monoclinic LaSb3Te6 [#11] | r2SCAN+rVV10 | shear modulus of elasticity: 13.2 GPa | Young's modulus of elasticity: 34.3 GPa | Poisson's ratio: 0.30 | calculated density: 6.13 g/cc | bulk modulus under hydrostatic loading: 28.1 GPa | Ranganathan–Ostoja-Starzewski anisotropy index: 1.6